Calculated properties

Compound; Case; Theory; Remark; Result
O vacancy next to 2 substitutional N on 2 neighboring O sites, near the interface of amorphous HfO2 on amorphous In3GaZn2O8; 0.1 Å into the amorphous HfO2 from interface 1; TASK; "one site in one model; the glass itself may hold the carrier; the defect moves or rebonds away from this site; an unsure charge correction; the same calculation in HSE06 missed its lab check"; E_t − E_v (+4/+3), a-In3GaZn2O8 0.40 eV
near-interface Sn_In plus H in an a-Al2O3/a-In3GaZn2O8 stack; 0.0 Å into the amorphous Al2O3 from interface 1; TASK; "one site in one model; a metastable level in HSE06; the glass itself may hold the carrier; the same calculation in HSE06 missed its lab check"; E_t − E_v (+1/0), a-In3GaZn2O8 1.62 eV